First-principles data

Formula	Method	Lattice constant a [Å]	lab value
D03 Fe3Si	HSEsol	5.679	a = 5.65 Å (D0_3, powder XRD)